crystal & case & functional & remark & average bond length for the stretching mode [Å] & bond-projected interatomic force constant in Cartesian coordinates [eV/Å²] \\
\hline
α-cristobalite SiO2(101) with 4.9 single silanols per nm² & band of the symmetric C-H stretch of CH3 bonded to Hf (one mode per cell) at the reacting site after the step O-H* + Hf(MeCp)2Me(OMe) → O-Hf(MeCp)Me(OMe)* + MeCpH, 1.6 nm² cell & r²SCAN+rVV10 & the product may have lower forms & 1.097 & 29.4 \\